Computed values

## gaseous SeMe(tBu), name: (tert-butyl)(methyl)selenium
binary-encounter-Bethe (BEB) theory on G0W0 levels//ωB97X-D3(BJ) results
remark: not checked against measurements
E(σ_max) for electron-impact ionization: 68 eV

## Ni2Si (No. 62), Co interstitial defect
optB86b-vdW on r2SCAN geometries results
remark: not checked against measurements; it pushes an atom of Ni off its site
solution energy of Co relative to bulk Co: 3.12 eV

## initially bare GaAs(110) surface at HCl coverage of 0.7 nm⁻², surface area of 1.35 nm² per cell
r2SCAN+rVV10 results
remark: from a provisional projection
mean Cl-Ga ICOHP for added Cl bonded to 1 Ga: -6.38 eV
mean Cl-Ga bond order (ICOBI) for added Cl bonded to 1 Ga: 0.86

## adsorbed B atom on TiSi(210) with mixed Si–Ti termination, axes b < c < a, 1.0 B atoms/nm², most stable site
rev-vdW-DF2 results
Δr_max (host atoms): 0.26 Å
host-lattice strain energy: 0.33 eV

## amorphous As2Se3 network, reaction Se-Se + H2O → Se-OH + H-Se of one molecule with one Se-Se bond, at one 2.37 Å bond picked as typical, with the attacked Se bonded to 1 Se and 1 As, and the leaving Se to 1 Se and 1 As at an angle of 101° to the bond, in the product
r2SCAN+rVV10 results
remark: a learned potential made the glass
net atomic charge on the attacked Se (Bader): 0.30 e
Bader charge of the leaving selenium: -0.12 e
Bader charge on the O atom of the molecule: -1.09 e
AIM charge on the hydrogen atom being transferred: -0.04 e

## m-HfO2, Sn-for-Hf substitution next to a W-for-Hf substitution, charge 0, spin 1, about C1 symmetry, nucleus: Hf with 7 O at 2.05 to 2.24 Å, 3.56 Å from the atom with the most spin, mean of 2 alike
DD-PBE0 on HSE06 geometries results
remark: hardly checked against measurements for such a metal; the isotropic part lacks core polarization
isotropic hyperfine coupling constant of ¹⁷⁷Hf: 4.93 MHz
axial part (A∥ − A_iso)/2 of the ¹⁷⁷Hf hyperfine tensor: 0.23 MHz

## clean Ir(111), band of the symmetric Si-F stretch of F bonded to Si (one mode per cell) at the reacting site before the step F* + SiF3* → SiF4 (earlier: SiF4 dissociates at its bond to F), in-plane cell area of 1.0 nm²
r2SCAN+rVV10 results
remark: such values missed their lab check in r2SCAN+rVV10
harmonic frequency ω: 807 cm^-1

## the reaction SiH2Cl2* → SiHCl2* + H* on Ru/Si-terminated CsCl-type RuSi(110) precovered with 7.2 Cl per nm², 0.97 nm² cell
RPBE//rev-vdW-DF2 results
remark: the layer rearranges into a higher form than its reference, and a lower one may exist; an adsorbed state may be short-lived; the surface itself rearranges
E_TS − E(separately adsorbed products): 0.15 eV

## gas-phase abstraction Ru(cymene)(tmm) + F → Ru(cyclo[C(C(CH3)2)CHCHC(CH3)CHCH])(tmm) + HF, cymene: p-cymene, tmm: trimethylenemethane
ωB97X-D3(BJ) results
entropy of reaction at 298 K and 1 bar: 20.7 J/(mol K)
zero-point energy difference (products minus reactants): -12.6 kJ/mol

## amorphous Ga-Zn oxide (Ga:Zn = 5:1), O atom (bonded to 3 Ga; 2.97 Å from the defect) at interstitial H (charge -1; as H on metal; nearest metals Ga at 1.5 Å, Zn at 2.2 Å, Ga at 2.7 Å, Ga at 3.0 Å and Ga at 3.3 Å)
r2SCAN results
remark: not checked against measurements; a learned potential made the glass; usually not the lowest form at this charge; includes a lasting rearrangement of the glass; without the cell's charged background, about 0.2 eV higher per unit of positive charge; with the core hole its sign may differ
initial-state ΔBE(O 1s) vs. the O mean in the defect-free film: 0.04 eV
O 1s BE shift (initial state only, same atom, defective minus pristine): 0.02 eV

## alpha-quartz SiO2 (No. 154), Au-for-Si substitution, ground-state configuration in each charge state
DD-r2SCAN results
remark: the supercell may bias an open shell's anisotropy; depends on the cell's size; not checked against measurements
P_min (q = 0), lowest principal value of the elastic dipole tensor P_ij (P > 0 for expansion): -3.2 eV
P_2 (q = 0), elastic dipole tensor eigenvalue with P_1 ≤ P_2 ≤ P_3 (positive for expansion): 8.4 eV
largest principal value of the elastic dipole tensor in charge state 0 (positive for lattice expansion): 16.7 eV

## the gas-phase dissociation AlMe(NMe2)2 → Al(NMe2)2 + CH3
CCSD(T)//ωB97X-D3(BJ) results
remark: not checked against measurements
energy required to break the bond at T = 0 K: 3.60 eV

## the reaction Zr(cyclo[C(CH2)CHCHCHCH])(MeCp)* → Zr(MeCp)* + cyclo[C(CH2)CHCHCHCH]* on Al-terminated D023-ZrAl3(110)
harmonic transition-state theory on r2SCAN+rVV10//rev-vdW-DF2 results
remark: the same calculation in rev-vdW-DF2 missed its lab check on barriers; only an estimate, as no saddle converged
log10 of the forward rate constant in s⁻¹ at 200 °C: 3.5
log10 of the forward rate constant in s⁻¹ at 300 °C: 5.3
log10 of the forward rate constant in s⁻¹ at 400 °C: 6.5
lg(k_rev/s⁻¹) at 300 °C, site-normalised, unit coverages: -0.7

## diamond(100)-(2×1), with one H on each dimer atom, etch step (*C)2CH2 + H(g) → (*C)CH3 + *C• (H• breaking the C-C back bond; once the site has reacted with 1 H2), 1.01 nm² cell
ωB97M-V//r2SCAN+rVV10 results
remark: r2SCAN+rVV10 missed its lab check on barriers; semilocal DFT tends to lower or remove radicals' barriers
intrinsic activation energy (relative to the adsorbed reactant): 1.65 eV
transition state energy with respect to the separated reactants: 1.68 eV
activation barrier in the reverse direction: 1.59 eV
overall barrier height, max(E_j − E_i) for state j after state i: 1.68 eV

## NH2* + O* -> NH* + OH* on Al/Cu-terminated θ CuAl2 (101)
RPBE//rev-vdW-DF2 results
remark: not checked against measurements
reaction energy for separately adsorbed reactants and products: 0.46 eV

## Al on Si's site near the interface of SiO2 on the polar faces of Al0.25Ga0.75N, 1.9 Å into the amorphous SiO2 from interface 2, the N face, (000-1), of Al0.25Ga0.75N against SiO2, at a site bonded to 1 N + 3 O, Fermi level at the VBM of Al0.25Ga0.75N, against fcc Al and Si
HISS results
remark: one site in one model; a hybrid's energy for a metal is a doubtful reference; not checked against measurements
formation energy of the defect with charge q = 0: 1.12 eV
formation energy of the defect with charge q = -1: 2.94 eV